Computed values

Task: estimate the LAK on r²SCAN geometries result for an O atom (bonded to 2 Ga and 1 Zn; to 3 Ga and 1 Zn without the defect; 3.55 Å from the defect) at an O vacancy (charge +2; the missing O was bonded to 1 Ga and 2 Zn; nearest metals Ga at 1.8 Å, Zn at 2.6 Å, Zn at 3.0 Å, Zn at 3.3 Å and Zn at 3.5 Å) in amorphous phase of In-Ga-Zn-O with 1:3:6 cation stoichiometry (remark: such values missed their lab check; a learned potential made the glass; includes a lasting rearrangement of the glass).
Answer: quadrupole coupling C_Q of ¹⁷O 3.03 MHz

Task: estimate the r²SCAN+SOC result for La1 P2 Rh2 (P4/nmm) (r²SCAN geometry).
Answer: product ρλ of resistivity and mean free path (constant mean free path, along a) 15.6 ×10⁻¹⁶ Ω m², product ρλ of resistivity and mean free path (constant mean free path, along c) 38.3 ×10⁻¹⁶ Ω m² and product ρλ of resistivity and mean free path (constant mean free path, from the conductivity's mean over directions) 19.4 ×10⁻¹⁶ Ω m²

Task: estimate the r²SCAN-D4 on a saddle from the learned potential OrbMol-v2 result for the bimolecular gas-phase abstraction step CH3 + IrF6 → CH3F + IrF5 (remark: not checked against measurements; DFT didn't confirm this saddle; strong spin-orbit coupling is left out).
Answer: transition-state electronic energy relative to the separated reactants (triplet path) -43.8 kJ/mol

Task: estimate the DFT-HSE06 result for H_i in a-In-Zn-O (In:Zn = 1:5) (mean value over the sites) (remark: a learned potential made the glass; probably too shallow; leaves out levels buried in the valence band, so may be too shallow).
Answer: filled Kohn-Sham level of H relative to the conduction band minimum (charge -1) -1.62 eV

Q: What does DFT (LDA) give for polar orthorhombic (Pca21) Hf0.5Zr0.5O2 with Al on 6.25% of the cation sites and compensating vacancies on 1.56% of the O sites (biaxially strained (-2%) (001) film, one Hf15Zr15Al2O63 special quasi-random supercell, monodomain state, direction 1 the long axis and direction 3 the polar axis, with P measured from fluorite) (remark: not checked against measurements)?
A: The piezoelectric constant e33 is -0.59 C/m², the piezoelectric constant e31 is -0.17 C/m², the piezoelectric constant e32 is -1.35 C/m², the piezoelectric constant e15 is 0.09 C/m² and the piezoelectric constant e24 is 1.09 C/m².

Q: What does DFT-r2SCAN give for Chevrel phase LiMo6S8 (r²SCAN geometry)?
A: The product ρλ of resistivity and mean free path (constant mean free path, along a) is 37.1 ×10⁻¹⁶ Ω m², the product ρλ of resistivity and mean free path (constant mean free path, along c) is 27.2 ×10⁻¹⁶ Ω m² and the product ρλ of resistivity and mean free path (constant mean free path, from the conductivity's mean over directions) is 33.1 ×10⁻¹⁶ Ω m².

Q: What does RPBE//rev-vdW-DF2 give for the reaction Ta(N(CH3)2)3(NH3)* → Ta(N(CH3)2)2(NH3)* + N(CH3)2* on N-terminated ε-TaN(10-11) (remark: this method puts whole depositions too far uphill)?
A: The reaction energy (each species adsorbed separately) is -1.02 eV.

Q: What does DFT-PBEsol give for Sb migration by the interstitial mechanism in beta-Si3N4 (P63/m) (path: the lowest for long-range travel along one line, charge +1) (remark: not checked against measurements)?
A: The lowest principal value of the saddle's elastic dipole less the ground state's orientation average (positive if it expands the crystal) is -1.4 eV, the middle principal value of the saddle's elastic dipole less the ground state's orientation average (positive if it expands the crystal) is 0.3 eV and the highest principal value of the saddle's elastic dipole less the ground state's orientation average (positive if it expands the crystal) is 0.3 eV.

Task: estimate the r²SCAN+rVV10 result for an F atom (bonded to 2 Zr of the surface) of reacted ClF3 (split into ClF (on O and Zr) and 2 × F (on Zr)) on clean (-111) face of ZrO2 in the monoclinic phase (surface coverage 0.75 nm⁻²) (remark: other products may be lower).
Answer: shortest bond length F-Zr (to the surface) 2.08 Å, longest bond length F-Zr (to the surface) 2.24 Å and height above the adsorbate-free surface's top heavy atom 0.0 Å

Task: estimate the LC-ωPBE-D3(BJ)/SMD//B3LYP-D4 result for the reaction of HF with Si(OSiH3)(OH)2–OSiH3 (model compound for SiO2) that cleaves the Si–O linkage in aqueous solution (microsolvated by 3 extra waters, 1 mol/L etchant, associative route) (remark: this method missed its lab check; the change with temperature is unreliable).
Answer: log10 of the Eyring rate per bond in s⁻¹ (80 °C, 1 mol/L of etchant) 2.7

Q: What does transition-state theory on optB88-vdW//r²SCAN+rVV10 give for (cyclopentadienyl)tris(dimethylamido)hafnium adsorbed on a full inhibitor layer of 1-hexyne (bound by BuCCH → C6H9* + ½ H2; 6.1 per nm²) on clean Cu(111) (A = 1.48 nm² per cell) (remark: not checked against measurements; with estimated vibrations)?
A: The log10 of the rate constant of molecular desorption in s⁻¹ (150 °C) is 12.6.

Q: What does PBEsol on rescaled r²SCAN geometries give for a free-standing 1.78 nm thick (110) film of Mo (Im-3m) (8 atomic layers, with 7.1 N atoms/nm² adsorbed in an ordered layer on the top face, 300 K, current along [1-1-1]) (remark: not checked against measurements)?
A: The ballistic conductance per width is 23.9 G₀/nm, the ballistic conductance per cross-sectional area is 1.05 ×10¹⁵ S/m², the ratio to the bulk's ballistic conductance per area is 0.809, the ratio to the bulk's conductivity (at the same constant relaxation time) is 0.601 and the ratio to the clean film's ballistic conductance (along the same crystal direction) is 0.756.

Task: estimate the r²SCAN+rVV10 on rescaled rev-vdW-DF2 geometries result for substitutional B on one Al site 1.1 Å below the Al-terminated Al3Ti(110) surface (B displaced from the lattice site after relaxation) (remark: the same calculation in rev-vdW-DF2 missed its lab check on pure metals).
Answer: substitution energy (B taken from gaseous BH3 minus 3/2 H2, Al returned to solid Al) 1.13 eV and segregation energy (from the like site 4.0 Å deep, negative if this site is favored) 0.62 eV

Q: What does r²SCAN+rVV10 give for Ru6 cluster adsorbed on clean IrO2(110) (lowest-energy structure lying parallel to the surface) (remark: may include a change of the surface itself; the thin slab distorts)?
A: The shortest Ru-Ru distance within the cluster is 2.35 Å, the shortest distance to a surface O atom is 2.02 Å, the net Bader charge on the cluster is 2.79 e, the net Hirshfeld spin moment on the cluster is 0.5 μB and the adhesion energy against the free cluster frozen in this shape (positive if bound) is 16.56 eV.

Task: estimate the DFT-HSE06 result for a Zn_i center in α-diantimony tritelluride.
Answer: distance from the Zn atom to its nearest neighbour, Te (charge +2) 2.58 Å

Task: estimate the PBE0-D3(BJ)//ωB97X-D3(BJ) result for gaseous RuS2⁻ (quartet, anion of: ruthenium disulfide) (remark: a ground state's spin is unsure).
Answer: electronic energy of the doublet relative to the quartet 0.20 eV

Q: What does r²SCAN ΔSCF give for a Zn atom (neighbours O at 1.95, 2.01, 2.04 and 2.47 Å; H at 1.70 Å; nearest metal Zn at 3.01 Å; 1.7 Å from the defect) at an O vacancy holding one H (charge +1; as H on metal; the missing O was bonded to 2 In and 2 Zn; nearest metals Zn at 1.7 Å, Zn at 2.0 Å, In at 2.1 Å, In at 3.0 Å and In at 3.5 Å) in InGaZnO4 quenched into the amorphous state at 270 K ps⁻¹ (remark: not checked against measurements; a learned potential made the glass; without the cell's charged background, about 0.2 eV higher per unit of positive charge)?
A: The core-level Zn 2p binding-energy shift (relative to its element's mean in the defect-free film) is 0.54 eV.

Task: estimate the r²SCAN on r²SCAN+rVV10 geometries result for an unsupported (111) nanosheet comprising 5 cationic layers of orthorhombic Pca21-HfO2 (polar axis: c, biaxial strain: -3%, adsorbates per 42 Å² cell: 1 OH⁻ (positive face) + 1 H⁺ (negative face)) (remark: not checked against measurements; rough, as the bare film leaves this phase).
Answer: energy change from the bare film (per pair of charges put on the faces, taking up H2O, negative if favorable) -1.863 eV

Task: estimate the r²SCAN + T-matrix and Boltzmann transport result for a C_Sb center in gallium(III) antimonide (GaSb) (defects of charge -1 at 1 × 10²⁰ cm⁻³, no scattering by free electrons or holes) (remark: this method missed its lab check on dopants that give free carriers; the defect's scattering is probably a little low).
Answer: mean phonon-defect scattering rate (0.5 THz) 0.062 ns⁻¹, mean phonon-defect scattering rate (1 THz) 1.4 ns⁻¹, mean phonon-defect scattering rate (1.5 THz) 21 ns⁻¹, mean phonon-defect scattering rate (2 THz) 99 ns⁻¹ and mean phonon-defect scattering rate (3 THz) 150 ns⁻¹

Q: What does DFT-PBEsol give for the band of the Si-O stretch of O bonded to Hf and Si (mixed with the Hf-O stretch of O bonded to Hf and Si; one mode per cell) at the reacting site before the step O-HfCl3* + H2O → O-HfCl2(OH)* + HCl (earlier: HfCl4 binds at O-H and loses Cl as HCl) on alpha-cristobalite SiO2 (101) surface carrying 4.9 × 10¹⁴ single silanols/cm² (in-plane cell area of 1.6 nm²)?
A: The mean length of the stretching bonds is 1.629 Å.

Task: estimate the r²SCAN-D4//ωB97X-D3(BJ) result for the gas-phase dissociative electron attachment e⁻ + PdH(acac) → PdH + acac⁻ (acac: acetylacetonato) (remark: not checked against measurements).
Answer: thermochemical threshold energy at 0 K 0.07 eV

Q: What does r²SCAN-D4//ωB97X-D3(BJ) give for the gas-phase dissociative electron attachment e⁻ + TiO(OH) → TiO + OH⁻ (remark: not checked against measurements)?
A: The thermochemical threshold energy at 0 K is 2.92 eV.

Q: What does r²SCAN+rVV10 give for the etch step (*Si)2(*SiH)SiH + NF2(g) → (*Si)2(*SiH)Si• + NHF2(g) (NF2• taking H) on Si(100)-(2×1), with one H on each dimer atom (1.18 nm² cell) (remark: its k-points omit Γ, so the gap may be too wide)?
A: The lowest unoccupied level of the slab (after the step, with any gaseous product gone, relative to vacuum) is -3.97 eV.

Q: What does PBEsol on HSE06 geometries give for a Si vacancy (charge +1; spin moment 1 μB; 1.0 Å into the Si from the interface; nearest its centre are O at 1.6 Å, O at 1.7 Å and Si at 1.8 Å) in a stack of SiO2 film on the Si(110) substrate (remark: atoms' shifts narrowly missed their lab check; one small model of the interface; atoms move off their sites)?
A: The initial-state O 1s binding-energy shift caused by the defect (one atom 3.3 Å from the defect's centre) is 0.36 eV, the initial-state Si 2p binding-energy shift caused by the defect (one atom 3.4 Å from the defect's centre) is 0.60 eV, the initial-state O 1s binding-energy shift caused by the defect (one atom 3.6 Å from the defect's centre) is 0.59 eV, the initial-state Si 2p binding-energy shift caused by the defect (one atom 3.6 Å from the defect's centre) is 0.51 eV, the initial-state O 1s binding-energy shift caused by the defect (one atom 3.7 Å from the defect's centre) is 0.59 eV and the initial-state Si 2p binding-energy shift caused by the defect (mean over 2 atoms 3.8 Å from the defect's centre) is 0.23 eV.